Calculated properties

KPt3Al2 [P6/mmm] | DFT (PBEsol) | smallest principal value of the phonon-limited resistivity tensor at 300 K 5.42 μΩ-cm | ratio of the largest to the smallest principal resistivity 4.49 | phonon contribution to the electrical resistivity at 77 K (Ziman formula) 2.17 μΩ-cm | temperature coefficient of resistivity (TCR) due to electron-phonon scattering at 300 K 0.35 % per K | Drude relaxation time at 300 K 11.6 fs | plasma frequency (PBEsol) 6.12 eV